DFT results

We ran DFT-r2SCAN on Zr₂Fe₂In in Cmmm and found that its principal component of the electric field gradient at the indium site is -14.1 ×10²¹ V/m², its electric field gradient asymmetry η at the indium nucleus is 0.02, its In quadrupolar coupling magnitude is 263 MHz and its highest-frequency In NQR line is 43.9 MHz.
When CsRb₃Au₂P₂ in Pm is calculated with r2SCAN+rVV10, the principal component of the electric field gradient at the cesium site is -8.00 ×10²¹ V/m², the electric field gradient asymmetry η at the cesium nucleus is 0.66, the Cs quadrupolar coupling magnitude is 0.663 MHz and the highest-frequency Cs NQR line is 0.136 MHz.
When La2VAgN in P4/mmm is calculated with DFT-r2SCAN, the principal component of the electric field gradient at the lanthanum site is -17.5 ×10²¹ V/m², the electric field gradient asymmetry η at the lanthanum nucleus is 0.11, the La quadrupolar coupling magnitude is 87.0 MHz, the highest-frequency La NQR line is 18.6 MHz, the principal component of the electric field gradient at the vanadium site is -16.0 ×10²¹ V/m² and the electric field gradient asymmetry η at the vanadium nucleus is 0.00.
We ran DFT-r2SCAN on Y₂PtGa in P2₁/m and found that its principal component of the electric field gradient at the gallium site is 6.05 ×10²¹ V/m², its electric field gradient asymmetry η at the gallium nucleus is 0.58, its Ga quadrupolar coupling magnitude is 25.0 MHz and its highest-frequency Ga NQR line is 13.2 MHz.
We ran DFT-r2SCAN on NaVMoO₆ in Cm and found that its principal component of the electric field gradient at the sodium site is -0.72 ×10²¹ V/m², its electric field gradient asymmetry η at the sodium nucleus is 0.99, its Na quadrupolar coupling magnitude is 1.80 MHz, its highest-frequency Na NQR line is 1.04 MHz, its principal component of the electric field gradient at the vanadium site is -3.97 ×10²¹ V/m² and its electric field gradient asymmetry η at the vanadium nucleus is 0.69.
When Sc₂Hf₃Co₂ in C2/m is calculated with DFT-r2SCAN, the principal component of the electric field gradient at the scandium site is 1.08 ×10²¹ V/m², the electric field gradient asymmetry η at the scandium nucleus is 0.49, the Sc quadrupolar coupling magnitude is 5.73 MHz, the highest-frequency Sc NQR line is 1.20 MHz, the principal component of the electric field gradient at the cobalt site is 5.06 ×10²¹ V/m² and the electric field gradient asymmetry η at the cobalt nucleus is 0.42.
We ran DFT-r2SCAN on Sc₆CS₂ in P2₁/c and found that its principal component of the electric field gradient at the carbon site is 0.37 ×10²¹ V/m², its electric field gradient asymmetry η at the carbon nucleus is 0.55, its principal component of the electric field gradient at the sulfur site is 1.78 ×10²¹ V/m², its electric field gradient asymmetry η at the sulfur nucleus is 0.49, its S quadrupolar coupling magnitude is 2.98 MHz and its highest-frequency S NQR line is 1.55 MHz.
When BaRuZn₂Ge in P4/mmm is calculated with DFT-r2SCAN, the principal component of the electric field gradient at the barium site is -0.69 ×10²¹ V/m², the electric field gradient asymmetry η at the barium nucleus is 0.00, the Ba quadrupolar coupling magnitude is 3.92 MHz, the highest-frequency Ba NQR line is 1.96 MHz, the principal component of the electric field gradient at the ruthenium site is 1.16 ×10²¹ V/m² and the electric field gradient asymmetry η at the ruthenium nucleus is 0.00.